Task: estimate the LAK on r²SCAN geometries result for monoclinic β-Ga2O3 (C2/m) with 4.17% of the Ga atoms replaced by Ta (1.6×10²¹ cm⁻³) (periodic neutral impurity centers, 6 O in the first coordination shell, pristine r2SCAN lattice vectors, non-SOC calculation) (remark: not checked against measurements).
Answer: Ta character at the bottom of the conduction band 21 % and energy of the minority-spin conduction band edge relative to the majority-spin edge 0.141 eV